First-principles data

Formula	Symmetry	Case	Functional	Remark	Result
gaseous ZnMe(hmds)	-	name: (bis(trimethylsilyl)amido)(methyl)zinc	B2GP-PLYP-D3(BJ)//ωB97X-D3(BJ)	not checked against measurements	vertical ionization energy 8.44 eV; adiabatic ionization energy 7.97 eV
wurtzite GaN	P63mc	Al on Ga's site, in the growth that favours it most, with chemical potentials relative to the elements of -1.96 eV for Al and 0 eV for Ga	r2SCAN with HSE06 band edges	not checked against measurements	formation energy E<sub>f</sub> of the defect with charge 0 for a Fermi level at the top of the valence band 0.04 eV; formation energy with the Fermi level at midgap 0.04 eV
LaNi2Si	R-3m	-	LAK	not checked against measurements	(ρ₀λ)_a, constant mean free path 9.28 ×10⁻¹⁶ Ω m²; ρλ along the c axis at constant λ 26.1 ×10⁻¹⁶ Ω m²; orientation-averaged ρ₀λ figure of merit in the constant-mean-free-path approximation 11.8 ×10⁻¹⁶ Ω m²
tetragonal hafnium dioxide	-	Na dopant on a Hf site, using elemental reference phases for the atomic chemical potentials	HSE06	a hybrid suits this metal reservoir poorly; not checked against measurements	formation energy with the Fermi level at midgap 5.97 eV; ground-state defect charge for E<sub>F</sub> − E<sub>V</sub> = E<sub>g</sub>/2 -3 e; formation energy E<sub>f</sub> of the defect with charge -1 for a Fermi level at the top of the valence band 12.26 eV; formation energy E<sub>f</sub> of the defect with charge -3 for a Fermi level at the top of the valence band 15.45 eV
methylated amorphous SiO<sub>2</sub> with 2.8 × 10¹⁴ Si-CH<sub>3</sub>/cm² and 1.4 × 10¹⁴ OH/cm² (SiOCH model)	-	reaction OH* + imidazole → N2C3H3* + H2O, 1.45 nm² supercell, gas pressure 10 Pa	transition-state theory on rev-vdW-DF2//r2SCAN+rVV10	this method missed its lab check on sticking probabilities; one patch of a glass that a learned potential made; the slab may have a lower form	Arrhenius E<sub>a</sub> of the reaction from the adsorbed state at 250 °C 2.26 eV; log10 of the forward rate constant from the adsorbed state (s⁻¹) at 250 °C -8.9; common logarithm of the rate coefficient for the reverse process (per second) at 250 °C -1.1; log10 of the reactive sticking probability at 250 °C -17.3
TiAl3	I4/mmm	interstitial C, most stable site, C next to 4 Al and 2 Ti	r2SCAN	-	net Bader charge of carbon -2.92 e; Bader atomic volume of carbon 16.6 Å^3
surface reaction AlO(ads) → Al(ads) + O(ads) on Ru(0001)	-	-	harmonic transition-state theory on rev-vdW-DF2	this method missed its lab check on barriers	log10 k<sub>f</sub>(200 °C) in s⁻¹ 8.6; log10 k<sub>f</sub>(300 °C) in s⁻¹ 9.3; log10 k<sub>f</sub>(400 °C) in s⁻¹ 9.8; log10 of the site-normalized backward rate constant in s⁻¹ at unit coverages, 300 °C 8.3
an isolated pair of neutral Li and O atoms	-	lowest electronic state found, relative to the separate atoms	scalar-relativistic MP2	not checked against measurements	pair potential V(r) at r = 1.2 Å -1.227 eV; pair potential V(r) at r = 1.3 Å -2.381 eV